monoclinic HfO2 (space group P21/c), F on O's site next to Sc on Hf's site, charge -1, spin 1/2, on the O site with 3 Hf at a mean 2.08 Å, about C1 symmetry, nucleus: F with 1 Sc at 2.19 Å and 2 Hf at 2.19 to 2.23 Å, part of the defect, 2.19 Å from the atom with the most spin / PBEsol on HSE06 geometries / Voronoi atomic spin population ρ: 0.009 electrons